Calculated properties

We ran r2SCAN meta-GGA on Zn₂Mo₃O₈ (space group No. 186) and found that its formation energy is -2.00 eV/atom.

When NaBeMnF₅ (space group No. 2) is calculated with r2SCAN+U, the formation energy is -3.19 eV/atom.

We ran r2SCAN+rVV10 on YTc2 (space group P63/mmc) and found that its formation energy is -0.16 eV/atom.

When Ba₅CaTa₃₆O₉₆ (space group No. 5) is calculated with r2SCAN meta-GGA, the formation energy is -3.16 eV/atom.

We ran vdW-DF3-opt2 on HgGa₂S₂ (space group No. 166) and found that its formation energy is -0.52 eV/atom.

We ran r2SCAN+rVV10 on W2O4(PO4) (space group P212121) and found that its formation energy is -2.36 eV/atom.

When 2H-LiNbSe₂ (space group No. 194) is calculated with HSE06 hybrid DFT, the formation energy is -1.25 eV/atom.

When PaOs₃ (space group No. 221) is calculated with r2SCAN+rVV10, the formation energy is -0.12 eV/atom.

We ran r2SCAN meta-GGA on PtSn₂ (space group No. 58) and found that its formation energy is -0.41 eV/atom.

When Sr3TiO5 (space group I4/mcm) is calculated with r2SCAN+rVV10, the formation energy is -3.26 eV/atom.

When NaAcAu2 (space group Fm-3m) is calculated with r2SCAN meta-GGA, the formation energy is -0.65 eV/atom.

We ran r2SCAN meta-GGA on La₂WN₃ (space group No. 71) and found that its formation energy is -1.30 eV/atom.

We ran r2SCAN meta-GGA on HfZr₅C₆ (space group No. 12) and found that its formation energy is -1.01 eV/atom.

When MgPd₂Ag (space group No. 139) is calculated with DFT (PBEsol), the formation energy is -0.44 eV/atom.

We ran r2SCAN meta-GGA on Y₄AgS₂ (space group No. 166) and found that its formation energy is -1.32 eV/atom.

When InGa₂AlO₆ (space group No. 15) is calculated with r2SCANh, the formation energy is -2.32 eV/atom.

We ran r2SCAN meta-GGA on SrZnAl (space group No. 62) and found that its formation energy is -0.27 eV/atom.

We ran r2SCANh on Zn₈Si₈Sb₃As₁₂P (space group No. 5) and found that its formation energy is -0.24 eV/atom.

When pyrochlore Cd₂Ir₂O₇ is calculated with r2SCAN meta-GGA, the formation energy is -1.04 eV/atom.

When ZrS (space group No. 194) is calculated with r2SCAN+rVV10, the formation energy is -1.80 eV/atom.

We ran r2SCAN meta-GGA on akdalaite (Al₅O₇(OH)) and found that its formation energy is -3.07 eV/atom.

We ran r2SCAN meta-GGA on Sr9Ca17ZnO27 (space group R3m) and found that its formation energy is -3.04 eV/atom.

When Ga₈As₇N (space group No. 216) is calculated with r2SCAN meta-GGA, the formation energy is -0.34 eV/atom.

When TiMoB₂ (space group No. 38) is calculated with r2SCAN+rVV10, the formation energy is -0.88 eV/atom.

We ran r2SCAN+rVV10 on La4Se2I3 (space group P-3m1) and found that its formation energy is -1.84 eV/atom.

We ran r2SCAN+rVV10 on Co₄SnSb₁₂ (space group No. 204) and found that its formation energy is -0.06 eV/atom.

When Sc₅NbN₆ (space group No. 12) is calculated with r2SCAN meta-GGA, the formation energy is -2.05 eV/atom.

When Ni₂InO₄ (space group No. 227) is calculated with r2SCAN meta-GGA, the formation energy is -1.33 eV/atom.

We ran r2SCAN meta-GGA on GdHg₅ (space group No. 189) and found that its formation energy is -0.26 eV/atom.

When FeO₂ (space group No. 136) is calculated with r2SCAN meta-GGA, the formation energy is -1.42 eV/atom.

We ran r2SCAN meta-GGA on Ba₈Ti₃Nb₄O₂₄ (space group No. 156) and found that its formation energy is -3.27 eV/atom.

When La3Ir2B2N3 (space group I4/mmm) is calculated with DFT (PBEsol), the formation energy is -1.21 eV/atom.